First-principles data

compound  symmetry  system  theory  remark  result
intermetallic WMnFeZn  F-43m  on the lattice of WMnFeAl  MACE-MPA-0 (machine-learned potential)  -  polycrystalline longitudinal elastic wave velocity vl 5.186 km/s; transverse acoustic velocity vT in polycrystalline form 2.426 km/s; elastic Debye temperature θD 348.3 K
HfTi3Se8  C2/m  -0.75% biaxial strain in the (001) plane  DFT-PBEsol  doubtful: the average over energy may be far from the value at the Fermi level itself, and can even change the other way  density of states within about 0.4 eV of the Fermi energy 0.301 states/eV per atom
Ti3Ni2Si3Ge  Cm  -  PET-OMat-S (machine-learned potential)  -  incompressibility 149 GPa
intermetallic La4PdAg3  Pmm2  -  DFT-r2SCAN  -  a-axis length 4.039 angstrom; b-axis length 4.893 angstrom; lattice constant c 11.34 angstrom; theoretical density 7.303 g/cm^3; mean distance to the closest neighbouring atom 3.071 angstrom; shortest La–neighbor distance in the first coordination shell 3.045 angstrom
TaSn2SSe5  P3m1  -  r²SCAN+D3(BJ)  -  a-axis length 3.691 angstrom; lattice constant c 18.51 angstrom; theoretical density 6.428 g/cm^3; mean distance to the closest neighbouring atom 2.641 angstrom; shortest Sn–neighbor distance in the first coordination shell 2.585 angstrom; longest Sn bond length in the first coordination shell 2.677 angstrom
intermetallic Ni2Co7  Immm  -  EAM (force field)  without LO-TO splitting  highest optical phonon frequency at Γ 312 1/cm
intermetallic La3Au2  I4/mmm  -  DFT-HSE06  -  volume 29.3 Å³/atom
ZrTiCoSi2 (zirconium titanium cobalt silicide)  I-4m2  -  DFT-PBEsol  -  magnetic moment 0.20 Bohr magnetons per atom